1. BaTiPt(100) slab (P4/nmm, tetragonal), 11.3 Å film: DFT (PBEsol) E_vac − EF 2.82 eV
2. LuCu2Si2 (I4/mmm), (100) surface, 3.9 Å film: HSEsol+SOC E_vac − EF 4.20 eV
3. Ba2AuP (R-3m), neutral P vacancy, 28-atom cell, from the pure elements: DFT-LDA (remark: doubtful: it includes the strain energy of another functional's geometry) defect formation energy 1.71 eV
4. Ni2AgIn2 (P-3m1): r²SCAN+rVV10 N(E) within ~0.2 eV of EF 0.502 states/eV per atom
5. Cd4Hg3Te7 (P1, triclinic), neutral Cd_Hg (site 3 of 3), 28-atom cell, from the pure elements: DFT (PBEsol) defect formation energy -0.47 eV
6. ScNiSi3 (Cmmm), neutral Sc interstitial, 50-atom cell, from the pure elements: DFT (PBEsol) defect formation energy 1.16 eV
7. Bi4STe5 (P1, triclinic), Ge_Bi (site 4 of 4), 1 in 12: HSE06+D3(BJ) calculated largest gap near EF 0.552 eV, calculated HOMO-LUMO gap 0.000 eV
8. Ba2Al3GaO8 (P3, trigonal): HSE06 hybrid DFT formation energy -2.95 eV atom⁻¹
9. Ba3LaO4(100) slab (I4/mmm, tetragonal), 10.7 Å film: r²SCAN+D4 N(E) within ~0.2 eV of EF 0.396 states/eV per atom
10. TiNb2(001) slab (Cmcm, orthorhombic), 9.5 Å film: DFT (PBEsol) surface energy γ 2.12 J m-2
11. Cd4SSe3 (Pm, monoclinic), neutral Se_Cd (site 5 of 8), 32-atom cell: HSE06 hybrid DFT calculated largest gap near EF 1.421 eV, calculated HOMO-LUMO gap 1.421 eV
12. Zn2SeTe (P3m1, trigonal), S_Te (site 3 of 4), 1 in 12: DFT (PBEsol) energy of substitution -0.85 eV
13. Y2V2O7 (C2/m, monoclinic): r2SCAN meta-GGA calculated energy gap 0.43 eV
14. Ca4Ir2PdPtN4 (Fmmm, orthorhombic): PET-OMat-S (machine-learned potential) formation energy -0.67 eV atom⁻¹
15. hcp Ru (P63/mmc), Zr substituting for Ru, 1 in 36: DFT (PBEsol) N(E) within ~0.4 eV of EF 0.825 states/eV per atom
16. La2Pd4Ge3Si (P-4m2, tetragonal), neutral V_La, 30-atom cell, from the pure elements: PET-OMAD-S (machine-learned potential) defect formation energy 4.15 eV